Computed values

Calculations on Hg7O3Cl2 (space group Pbcm) with r2SCAN yield an E_form of -0.5 eV/atom.
With r2SCAN, we obtain for Zn2PtLa (space group Cmcm) an E_form of -0.8 eV/atom.
With r2SCAN, we obtain for BaMgZn (space group P21/c) an E_form of -0.1 eV/atom.
With r2SCAN, we obtain for SnCuDy3Se7 (space group P63) an E_form of -1.5 eV/atom.
Calculations on CrTi3V2P6O24 (space group R3) with r²SCAN+U yield an E_form of -2.7 eV/atom.
Calculations on InPd3Sb8 (space group R-3) with r²SCAN+rVV10 yield an E_form of -0.2 eV/atom.
With r2SCAN, we obtain for FeNi2 (space group Pnma) an E_form of -0.1 eV/atom.
Calculations on C4H16In2N2Sb2Se7 (space group C2/c) with r²SCAN+rVV10 yield an E_form of -0.3 eV/atom.
Calculations on Y3SiS2 (space group P-3m1) with r2SCAN yield an E_form of -1.8 eV/atom.
With r2SCAN, we obtain for InCuRhNi (space group F-43m) an E_form of -0.1 eV/atom.
With r2SCAN, we obtain for EuK2Si4O10F (space group P21/m) an E_form of -3.0 eV/atom.
Calculations on AlPd9Ta2 (space group P4/mmm) with r2SCAN yield an E_form of -0.5 eV/atom.